First-principles data

Calculations on Mg₃PCl₃ [Pm3̄m, #221] with BEEF-vdW yield a Voigt–Reuss–Hill shear modulus of 35.98 GPa, a Young's modulus (Voigt–Reuss–Hill average) of 87.76 GPa, a single-crystal elastic constant C11 of 100.1 GPa, a single-crystal elastic constant C12 of 28.14 GPa and a single-crystal elastic constant C44 of 35.98 GPa.

With EAM (force field), we obtain for Ta₂NiAl₃ [P6₃/mmc, #194] (remark: doubtful: it relaxed to a cell whose proportions differ from the given one's by over 8%) a Voigt–Reuss–Hill shear modulus of 33.90 GPa, a Young's modulus (Voigt–Reuss–Hill average) of 93.17 GPa, a single-crystal elastic constant C11 of 166.8 GPa, a single-crystal elastic constant C12 of 96.50 GPa, a single-crystal elastic constant C13 of 98.64 GPa and a single-crystal elastic constant C33 of 193.5 GPa.